DFT results

ThIrSi (P6₃/mmc), substrate: sapphire(0001) by r2SCAN => misfit strain for the best simple match to sapphire(0001) 13.4 %, epitaxial strain on sapphire(0001) (best symmetry-preserving lattice match) 1.8 %, lattice-mismatch strain for the best simple, symmetry-conserving fit to an α-Al2O3(0001) substrate 13.4 %, minimal coincident interface area (MCIA) with sapphire(0001) within 2% strain 59 Å²